{"compound": "hydroxylated monoclinic HfO2(-111), with 2.3 terminal OH and 2.3 bridging OH per nm²", "system": "surface Hf atom (bonded to 7 O; 1.8 Å below the adsorbate-free surface's top heavy atom) beside reacted HBr (split into Br (on Hf) and H (on O)), coverage 0.76 per nm²", "method": "r2SCAN ΔSCF on r2SCAN+rVV10 geometries", "remark": "its lab check passed, but had no case like this; its calibration, in a metal, may not carry over; other products may be lower; less sure for a transition metal in a compound", "BE(Hf 4f7/2) relative to E_vac of the surface prior to adsorption (single-line experimental calibration) [eV]": 21.48}